r2SCAN+rVV10 gives monoclinic NaLiScCl₅ in C2/c, monoclinic a Sc 3d electron count per atom (filled states) of 1.5, a Cl 3p electron count per atom (filled states) of 5.6 and a Cl 3p-band center vs. VBM (occupied states) of -1.27 eV.

r²SCAN predicts that monoclinic Hf₃NiSi₃ in C2/m, monoclinic has an optical dielectric constant (real part, 633 nm) of 4.0 and an absorptive part ε2 of the complex permittivity for 633 nm light of 20.

r²SCAN gives Li3PrBi2 in P-3m1 a mean Li Bader volume of 4.0 Å^3, a mean Pr Bader volume of 24.1 Å^3 and a mean Bi Bader volume of 54.0 Å^3.

r²SCAN predicts that orthorhombic Sc₅TiIn₂ in Amm2, orthorhombic has an enthalpy of formation of -0.35 eV atom⁻¹.

r2SCAN+rVV10 gives orthorhombic Ba₅Ag₂N in Fmmm, orthorhombic a plasma frequency ωp of 2.23 eV, an RMS Fermi velocity of 3.25 ×10⁵ m/s, a ρλ of 34.2 ×10⁻¹⁶ Ω m², a lowest plasma frequency ωp of 1.73 eV, a highest plasma frequency ωp in any direction of 2.86 eV and a resistivity × MFP along the best axis of 21.6 ×10⁻¹⁶ Ω m².

r²SCAN gives hcp europium in P6₃/mmc, hexagonal an electric field gradient Vzz at Eu of 1.88 ×10²¹ V/m², a europium electric field gradient (EFG) asymmetry parameter of 0.02, a magnitude of CQ(Eu) of 41.1 MHz and a highest nuclear quadrupole resonance frequency of europium of 12.3 MHz.

r²SCAN gives tetragonal Y₂Ni₃CuGe₄ in P4̄m2, tetragonal an electric field gradient Vzz at Y of 2.54 ×10²¹ V/m², an yttrium electric field gradient (EFG) asymmetry parameter of 0.28, an electric field gradient Vzz at Cu of 0.26 ×10²¹ V/m², a copper electric field gradient (EFG) asymmetry parameter of 0.00, a magnitude of CQ(Cu) of 1.37 MHz and a highest nuclear quadrupole resonance frequency of copper of 0.683 MHz.

r²SCAN gives hexagonal Y₃Pd₂AgIn₃ in P6̄2m, hexagonal a shear elastic modulus of 38.0 GPa, a Young's modulus E of 99.7 GPa, a ν of 0.31, a ρ_calc of 7.76 g cm⁻³, a bulk modulus under hydrostatic loading of 88.1 GPa and a universal elastic anisotropy (AU) of 0.99.